Computed values

diamond cubic Si (Fd-3m), vacancy of Si next to a vacancy of Si, charge -1, spin 1/2, about Cs symmetry, nucleus: Si with 3 Si at 2.37 to 2.44 Å, 4.36 Å from the atom with the most spin, mean of 2 alike by PBEsol on HSE06 geometries (remark: the ground state is unsure; may not be the lowest state of this charge; another electronic state than HSE06's; may be spin-contaminated; not the lowest state that a search found; the isotropic part lacks core polarization) -> isotropic ²⁹Si hyperfine coupling a -174 MHz, axial ²⁹Si hyperfine coupling b (A∥ = a + 2b) -7.39 MHz